Simulation summary

## G-phase Hf6Co16Ge7
DFT (PBE) results
average volume per atom: 13 Å³/atom

## Al2CS (P3m1, No. 156), -1.6% biaxial strain in the (11-20) plane
DFT (PBEsol) results
lattice parameter along the a axis: 3.401 Å
c-axis lattice parameter: 5.930 Å
crystal density: 2.708 g cm⁻³
mean distance to the closest neighbouring atom: 2.023 Å
minimum first-shell coordination distance d_min of Al: 1.897 Å
longest Al bond length in the first coordination shell: 2.009 Å

## ordered GaTe0.5Se0.25S0.25 (P3m1, No. 156), -2.4% biaxial strain in the (0001) plane
PET-MAD-S 1.6+D3(BJ) (machine-learned potential) results
average volume per atom: 26 Å³/atom

## TiNb2TaSi4 (titanium niobium tantalum silicide) (Pmm2, No. 25)
PET-MAD-S 1.6 (machine-learned potential) results
average volume per atom: 16 Å³/atom